CaZnAl6 (P4/mmm) by MACE-MPA-0 (machine-learned potential) => enthalpy of formation -0.11 eV atom⁻¹
PtSi (Cmcm) by r2SCAN => cell length a 3.223 Å, unit-cell edge length b 8.592 Å, c-axis length 4.638 Å, crystal density 11.54 g/cm^3, mean nearest-neighbour distance 2.389 Å [observed: PtSi (MnP type, Pnma): density 12.394 g/cm³ (X-ray density)]
Ti2Bi (I4/mmm), +3% biaxial strain in the (100) plane by HISS => mean in-plane stress σ_∥ (positive = tensile) 3.633 GPa
Cd4MgSeTe4 (R3m) by PBEsol => enthalpy of formation -0.50 eV atom⁻¹
CoCu2In2 (P3m1), at 16 gigapascals by PET-OMat-S (machine-learned potential) => lowest ω_opt(Γ) (< 0 if imaginary) 121.0 cm⁻¹
TiPtZn (P4mm) by r2SCAN+rVV10 => enthalpy of formation -0.65 eV atom⁻¹
Sc2TiGaC (P4/mmm) by rVV10 => mean density of states in a window of roughly ±0.2 eV centred on E_F 0.494 states/eV per atom
Fr2CuAgS3O (Cm) by r2SCAN => maximum phonon frequency at Γ (simulation cell) 541.8 cm⁻¹
Ba2HfPtO6 (Fm-3m) by r2SCAN (remark: without LO-TO splitting) => highest Γ-point phonon frequency 788 cm⁻¹
RbClF (I4/mmm), cell parameters taken from CsClF by PBEsol => calculated electronic band gap 2.97 eV
CsInSe2 (I-4m2), cell parameters taken from CsInTe2 by WC => lowest ω_opt(Γ) (< 0 if imaginary) 28.88 cm⁻¹
TiIr2Al (I4/mmm) by HSEsol+SOC => cell volume per atom 13.8 Å³/atom
Sr2CaPbTe4 (P2/m), +1% uniaxial deformation along [001] by PBEsol => cell volume per atom 34.4 Å³/atom
Ru2Ge3 (P-4c2), +3% equibiaxial strain in (001), other strain components zero by PET-OMat-S (machine-learned potential) => strain energy 33.19 meV per atom, mean in-plane stress σ_∥ (positive = tensile) 10.56 GPa
ScBi2SbS6 (P1), [001] axis strained by +2.4%, remaining dimensions unchanged by HSE06 => calculated electronic band gap 2.42 eV
Ru2PtPd (P4/mmm) by HSE06 => Θ_D (elastic) 414.8 K
Nb4GePN2 (P-6m2) by r2SCAN => phonon-induced electrical resistivity parallel to the basal plane at room temperature 48.55 μΩ cm, c-axis electron-phonon resistivity at room temperature 50.29 μΩ cm, λ_e-ph 1.113, electron mean free path at room temperature 2.542 nm
PbSbO2Br (P2_1/m) by PBEsol => cell volume per atom 22.0 Å³/atom
In3GaP2Sb2 (Cm) by SG4 => B_0 55 GPa
IrPTe (P2_13) by LDA => C44 94.64 GPa, Poisson's ratio (Hill) 0.251, longitudinal sound speed in the polycrystalline material 5.612 km s⁻¹, polycrystalline transverse sound velocity 3.234 km s⁻¹, Θ_D (elastic) 407.4 K
MgLa2Hg3 (P4/mmm) by PET-OMAD-S (machine-learned potential) => Voigt–Reuss–Hill shear modulus 15.04 GPa, isotropic Young's modulus in the Voigt–Reuss–Hill (VRH) scheme 41.14 GPa, C11 53.85 GPa, C12 45.95 GPa, C13 49.32 GPa, C33 84.97 GPa
LaTeF (P-6m2) by HSE06 => calculated direct band gap 1.401 eV
Cs2CdS2 (Ibam), +1.6% equibiaxial strain in (010), other strain components zero by r2SCAN => calculated direct band gap 2.716 eV
In2PtAg (P4/mmm) by optB88-vdW => enthalpy of formation -0.15 eV atom⁻¹
BaIn4Bi2 (C2/m) by PET-OMAD-S (machine-learned potential) (remark: doubtful: it relaxed to a cell whose proportions differ from the given one's by over 8%) => cell volume per atom 30.4 Å³/atom
Nb2GaP (R-3m) by BLYP => cell volume per atom 18.3 Å³/atom
TiNb2Al2 (P4/mbm) by SCAN => enthalpy of formation -0.33 eV atom⁻¹
Sc3Al (I4/mmm) by r2SCAN => basal-plane resistivity scaling figure of merit (ρ_0λ) 26.22 10⁻¹⁶ Ω m², bulk resistivity × MFP, c direction 27.26 10⁻¹⁶ Ω m²
MgPb3Se3Te (R3m) by GFN1-xTB (tight binding) => lowest ω_opt(Γ) (< 0 if imaginary) 42.85 cm⁻¹
GaAl4As5 (R3m) by PBEsol (remark: doubtful) => static relative permittivity 12.3
SrCa2PbTe4 (P2/m) by PBEsol => calculated electronic band gap 1.90 eV
BaSrLaCa3 (I4/mmm) by r2SCAN+SOC => mean density of states in a window of roughly ±0.4 eV centred on E_F 1.453 states/eV per atom, alloy formation enthalpy from the P4/mmm parent compounds BaSr2Ca3 and BaLa2Ca3 25.29 meV per atom